HSE06 on r²SCAN geometries run on a-InGaZnO₄ model prepared by cooling at 270 K/ps, O atom (bonded to 1 In and 2 Ga at 1.83 to 2.18 Å), melt-quench model no. 4, without defects (remark: such values missed their lab check; a learned potential made the glass) finished: quadrupole coupling C_Q of ¹⁷O = 4.92 MHz